DFT results

compound; symmetry; method; magnetic moment per atom [μB per atom]
AgYTe2; P3m1; DFT-HSE06; 0.00
YCu4In; #216; DFT-PBE; 0.00